Calculated properties

Crystal, Space group, Case, Method, Remark, Result
YPd4Zn8, C2/m, "neutral vacancy on the Zn sublattice (site 1 of 4), 26-atom cell", HSEsol, -, density of states within about 0.4 eV of the Fermi level 0.360 states/eV per atom
Y4S3O4, Amm2, "As substituting for O (site 2 of 3), 1 in 12", HSE, doubtful: it includes the strain energy of another functional's geometry, substitution energy 8.42 eV
CsZnInP2(010) surface, C2/m, 6.2 Å film, BEEF-vdW, -, ionization potential 3.85 eV
CaThBr6, Pmma, "sheet, 1 layer", rVV10, doubtful: a label or description may not fit the structure that was computed, electron affinity 4.42 eV